Calculated properties

Formula	System	Theory	Remark	Segregation energy relative to a substitutional site in bulk Si (negative = favorable segregation) [eV]
Cu substituting for Si at the Σ13 (510)[001] symmetric tilt grain boundary in diamond-cubic Si	substituting for Si 0.3 Å from the boundary plane, charge 0, one solute atom per 1.51 nm²	r2SCAN	not checked against measurements	-0.55